At the PBEsol on HSE06 geometries level, S on O's site next to W on Hf's site in monoclinic HfO2 (P21/c) (charge 0, spin 1, on the O site with 3 Hf at a mean 2.08 Å, about C1 symmetry, nucleus: W with 6 O at 2.07 to 2.18 Å and 1 S at 2.28 Å, part of the defect and with the most spin) (remark: transition-metal guests' couplings missed their lab check; the orbital term is left out, and may be large; the isotropic part lacks core polarization) shows an axial ¹⁸³W hyperfine coupling b (A∥ = a + 2b) of 9.69 MHz.

According to DD-PBE0 on HSE06 geometries, a Zr monovacancy complexed with W replacing Hf in ordered Hf$_{0.5}$Zr$_{0.5}$O$_{2}$ (Pc) (polar orthorhombic phase, Hf and Zr in alternate (001) planes, charge -1, spin 1/2, about C1 symmetry, nucleus: W with 7 O at 1.82 to 2.38 Å, part of the defect, 4.86 Å from the atom with the most spin) (remark: transition-metal guests' couplings missed their lab check; this charge is never the stable one; the isotropic part lacks core polarization) has an axial ¹⁸³W hyperfine coupling b (A∥ = a + 2b) of 0.03 MHz.